[r²SCAN+D3(BJ)] L12 Ag3In, Nb substitutional on Ag (Nb(Ag)), 1 of 24 replaced (remark: doubtful): ΔE_sub = 1.0 eV
[r²SCAN] Pd2AuTe6 [P-31m], neutral H interstitial (H(i)), 27-atom supercell, referenced to the pure elements (remark: doubtful: the cells may differ in a second way, such as a distortion that only some of them made, so their differences needn't come from the stated change): defect formation enthalpy ΔH_f = 0.8 eV
[r²SCAN+rVV10] Y2Ge5(1 0 0) slab [Pmmn], 9.7 Å thick layer: work function Φ = 4.0 eV
[r²SCAN+D4+SOC] ordered Ag3In0.25Al0.75 [P4/mmm], neutral Ag vacancy defect (Vac(Ag)) (site 2 of 5), 32-atom supercell, referenced to the pure elements (remark: doubtful: it includes the strain energy of another functional's geometry): defect formation enthalpy ΔH_f = 1.0 eV
[r²SCAN+SOC] ScHf2Si2 [P4/mbm], Sn substitutional on Si (Sn(Si)), 1 of 12 replaced: density of states within about 0.4 eV of the Fermi energy = 0.728 states/eV per atom
[MS1] VMoTaO6 [P-421m]: density of states within about 0.4 eV of the Fermi energy = 0.308 states/eV per atom
[GGA-PBEsol] FrNa2Cu3P2 [R-3m]: atomic volume = 23 Å³/atom
[r²SCAN] CaPt3B [P-31m], neutral B self-interstitial (B(i)), calculated in a cell of 30 atoms: greatest distance moved by any host atom = 0.094 Å